Computed values

GGA-PBEsol gives IrRh in P-6m2 an in-plane ρ0 × λ (⊥ c) of 4.791 10⁻¹⁶ Ω m² and a ρλ product along [001] of 3.087 10⁻¹⁶ Ω m².
LDA (VWN) predicts that GaAg in #166 has an in-plane ρ0 × λ (⊥ c) of 6.420 10⁻¹⁶ Ω m² and a ρλ product along [001] of 10.26 10⁻¹⁶ Ω m².
r²SCAN predicts that InPt in #194 has an in-plane ρ0 × λ (⊥ c) of 10.61 10⁻¹⁶ Ω m² and a ρλ product along [001] of 19.68 10⁻¹⁶ Ω m².
r²SCAN gives ZrSc2Al in #123 an in-plane ρ0 × λ (⊥ c) of 11.81 10⁻¹⁶ Ω m² and a ρλ product along [001] of 23.06 10⁻¹⁶ Ω m².